transition-state theory on HSE06-D3(BJ)//r²SCAN+rVV10 gives the reaction [C5HF6O2]* + Mo(CO)6 → [C5HF6O2]Mo(CO)5* + CO at a full inhibitor layer of hexafluoroacetylacetone (enol) (bound by Hhfac + NH2* → C5HO2F6* + NH3; 1.7 per nm²) on amorphous Si3N4 surface with 4.3 NH2 nm⁻² and 4.3 NH nm⁻² (10 Pa gas pressure, 1.16 nm² cell) (remark: not checked against measurements; its edge-sharing tetrahedra may be unusually reactive; one patch of a glass that a learned potential made; the slab has a lower form; with estimated vibrations) an Arrhenius activation energy for reaction from the adsorbed state (250 °C) of 1.73 eV, a log10 of the rate constant from the adsorbed state in s⁻¹ at 250 °C of -4.4, a log10 of the rate constant of the reverse reaction in s⁻¹ at 250 °C of 7.3 and a decadic logarithm of the reaction probability per incident molecule at 250 °C of -18.0.
transition-state theory on optB88-vdW//r²SCAN+rVV10 gives the reaction O-H* + Si(nPr)(OMe)3 → O-Si(nPr)(OMe)2* + MeOH (Si(nPr)(OMe)3 = trimethoxy(propyl)silane) on methyl-functionalized amorphous SiO2 (model of SiOCH) with 2.8 Si-CH3/nm² and 1.4 OH/nm² (10 Pa gas pressure, 1.45 nm² cell) (remark: r2SCAN+rVV10 missed its lab check on sticking probabilities; one patch of a glass that a learned potential made; the saddle covers only part of the step; the slab may have a lower form) an Arrhenius activation energy for reaction from the adsorbed state (250 °C) of 1.19 eV, a log10 of the rate constant from the adsorbed state in s⁻¹ at 250 °C of -0.7, a log10 of the rate constant of the reverse reaction in s⁻¹ at 250 °C of -1.8 and a decadic logarithm of the reaction probability per incident molecule at 250 °C of -9.2.